Calculated properties

We ran r2SCAN on LaHo3S6 (lanthanum holmium sulfide) (space group P21/m) and found that its phononic thermal conductivity κph parallel to the crystallographic a axis at 300 K from the BTE at the r2SCAN level is 2.57 W/mK, its κ_lat,b (300 K, BTE, r2SCAN) is 4.31 W/mK, its lattice thermal conductivity along the c axis at 300 K (BTE, r2SCAN) is 3.43 W/mK, its Λ at κ_cum/κL = 0.5 (r2SCAN phonon BTE, 300 K) is 40.3 nm, its isotropic average of the lattice thermal conductivity tensor at 300 K without isotopic disorder (phonon Boltzmann equation, r2SCAN meta-GGA) is 3.46 W/mK and its four-phonon scattering fraction for heat-carrying modes at 300 K from the Boltzmann transport equation with r2SCAN is 4.0 %.
When Zn2Si2AsP3 (space group C2) is calculated with r2SCAN, the phononic thermal conductivity κph parallel to the crystallographic a axis at 300 K from the BTE at the r2SCAN level is 23.59 W/mK, the κ_lat,b (300 K, BTE, r2SCAN) is 20.80 W/mK, the lattice thermal conductivity along the c axis at 300 K (BTE, r2SCAN) is 24.66 W/mK, the Λ at κ_cum/κL = 0.5 (r2SCAN phonon BTE, 300 K) is 435.9 nm, the isotropic average of the lattice thermal conductivity tensor at 300 K without isotopic disorder (phonon Boltzmann equation, r2SCAN meta-GGA) is 23.92 W/mK and the four-phonon scattering fraction for heat-carrying modes at 300 K from the Boltzmann transport equation with r2SCAN is 5.0 %.
When PtIn6Ge2O9 (space group Fm-3m) is calculated with r2SCAN, the phononic thermal conductivity κph parallel to the crystallographic a axis at 300 K from the BTE at the r2SCAN level is 2.08 W/mK, the κ_lat,b (300 K, BTE, r2SCAN) is 2.08 W/mK, the lattice thermal conductivity along the c axis at 300 K (BTE, r2SCAN) is 2.08 W/mK, the Λ at κ_cum/κL = 0.5 (r2SCAN phonon BTE, 300 K) is 23.1 nm, the isotropic average of the lattice thermal conductivity tensor at 300 K without isotopic disorder (phonon Boltzmann equation, r2SCAN meta-GGA) is 2.09 W/mK and the four-phonon scattering fraction for heat-carrying modes at 300 K from the Boltzmann transport equation with r2SCAN is 15.0 %.
When CsLaCdTe3 (cesium lanthanum cadmium telluride) (space group Cmcm) is calculated with r²SCAN+rVV10, the phononic thermal conductivity κph parallel to the crystallographic a axis at 300 K from the BTE at the r2SCAN level is 1.35 W/mK, the κ_lat,b (300 K, BTE, r2SCAN) is 0.38 W/mK, the lattice thermal conductivity along the c axis at 300 K (BTE, r2SCAN) is 0.84 W/mK, the Λ at κ_cum/κL = 0.5 (r2SCAN phonon BTE, 300 K) is 13.4 nm, the isotropic average of the lattice thermal conductivity tensor at 300 K without isotopic disorder (phonon Boltzmann equation, r2SCAN meta-GGA) is 0.86 W/mK and the four-phonon scattering fraction for heat-carrying modes at 300 K from the Boltzmann transport equation with r2SCAN is 13.7 %.